DFT results

Ca2In3 (Fdd2) by MACE-MPA-0 (machine-learned potential) (remark: without LO-TO splitting) => highest zone-center phonon frequency 154 cm⁻¹
AuMn<sub>2</sub>N (R-3m, #166), (11-20) surface plane, 5.7 Å film by WC => net magnetic moment 1.3 μB per atom
AgCu<sub>6</sub> (I4/mmm, #139), Zn substitutional on Ag, 1 in 5 by r²SCAN+SOC (remark: doubtful: it includes the strain energy of another functional's geometry) => substitution energy -0.6 eV
Hg4ZnSe4Te (Imm2) by DFT (r2SCAN) => lattice constant a 4.345 Å, lattice constant b 4.371 Å, lattice constant c 30.93 Å, density 7.412 g/cm³, mean distance to the nearest neighbour 2.643 Å, shortest distance between two atoms 2.519 Å
Sc4SbTe3 (C2/m), Se substituting for Te (site 1 of 2), 1 in 18 by r²SCAN+D3(BJ)+SOC (remark: doubtful: it includes the strain energy of another functional's geometry) => substitution energy -0.7 eV
YbZnPb (P63mc), (10-10) surface, 4.1 Å film by MACE-MPA-0 (machine-learned potential) => surface energy 0.7 J/m²
Au<sub>2</sub>NiPd<sub>3</sub>Zn<sub>2</sub> (Fmmm, #69) by DFT (r2SCAN) (remark: doubtful: the cell and its end members may not have kept one structure) => energy of mixing from Ni2AuZn and Pd2AuZn in the P4/mmm structure 21.68 meV/atom
Hf<sub>2</sub>S<sub>4</sub>Se<sub>2</sub>Ta (C2/m, #12), two-dimensional (2D) nanosheet, 2 layers by rVV10 => density of states within about 0.2 eV of the Fermi level 0.361 states/eV per atom